Compound; Space group; Theory; Remark; ΔH_mix relative to NdIrInGa4 (P4/mmm) and NdIrInAl4 (P4/mmm) [meV per atom]
NdIrInAlGa3; Fmmm; r²SCAN; "not the ground state; doubtful: it includes the strain energy of another functional's geometry"; 6.396